{"formula": "Sc5As2Se2", "sg": "Cmce, No. 64", "xc": "r²SCAN", "d(log moment)/d(log volume)": 5.44, "incompressibility K [GPa]": 79.9}
{"formula": "lanthanum ruthenium phosphide La2RuP", "sg": "Amm2, No. 38", "xc": "r²SCAN", "CIELAB lightness L*": 79, "a* (CIELAB colour)": -1, "CIE 1976 b* coordinate": 2, "C*_ab": 2}
{"formula": "intermetallic Mn2PdPt3", "sg": "Pmc2_1, No. 26", "xc": "r²SCAN", "plasma frequency [eV]": 3.36, "root mean square (RMS) electron velocity on the Fermi surface [×10⁵ m/s]": 3.91, "ρλ [×10⁻¹⁶ Ω m²]": 18.9, "lowest plasma frequency ω_p [eV]": 2.52, "highest plasma frequency ω_p in any direction [eV]": 4.07, "resistivity–mean free path product along the best axis [×10⁻¹⁶ Ω m²]": 13.8}
{"formula": "lanthanum nickel silicide LaNi8Si3", "sg": "C2/c, No. 15", "xc": "r²SCAN", "3p-projected electron count per Si site in the occupied bands": 3.1, "E_F-referenced center of mass of the occupied Si 3p partial DOS [eV]": -4.52}